Sn2CdMgP4 (space group I-4, #82) | DFT-r2SCAN | difference 1/ε∞ − 1/ε0 behind the cooling: 0.0240
AlNi2Te2 (space group R-3m, #166) | r2SCAN+rVV10 | volume: 19.5 Å³/atom
SrTa2N4 (space group Cmcm) | r2SCAN, averaged at 300 K | mean hole mass: 0.98 mₑ
CaTa2O6 (space group P-31m), gap: HSE06, wavelength: 589, thickness: 500 | r2SCAN with independent particles and HSE06's gap | spread of the onset of absorption between polarisations: 0.07 eV | absorption coefficient at 589 nm: 0.00 per μm | electronic permittivity by independent particles: 3.91 | Abbe number: 36.9
ThCN (space group C2/m, #12) | r2SCAN+rVV10 | static dielectric constant: 19.0
HfAs (space group Fm-3m, #225) | DFT-PBEsol | logarithmic mean energy of the phonons that couple: 8.7 meV | London penetration depth without defects: 42 nm | coherence length without defects: 109 nm | spread of the superconducting gap over the Fermi surface: 62 % | product of λ and the phonons' mean square energy: 126 meV²
Rb2Pd3S4 (space group Fddd) | AMSET (r2SCAN's bands fitted to HSE06's, with spin-orbit coupling) | Seebeck coefficient with 10¹⁹ holes per cm³ at 300 K by AMSET: 491 μV/K | conductivity with 10¹⁹ holes per cm³ at 300 K by AMSET: 7 S/cm | mobility with 10¹⁹ holes per cm³ at 300 K by AMSET: 4 cm²/(V s) | share of polar phonons in the pure crystal's scattering of holes at 300 K: 99 %
MoHf2Li10N8 (space group P21, #4) | DFT-r2SCAN (remark: or more) | hole mass in the heaviest direction: 50 mₑ